Calculated properties

SSeSn2 (space group Pmc21), two-dimensional crystal, 4L | rev-vdW-DF2 (remark: doubtful) | electron affinity (EA): 4.03 eV
AuAg8In3 (space group P3m1), neutral Au-on-Ag antisite (site 7 of 8), 48-atom cell | HSE12 (remark: doubtful) | mean density of states in a window of roughly ±0.4 eV centred on EF: 0.185 states/eV per atom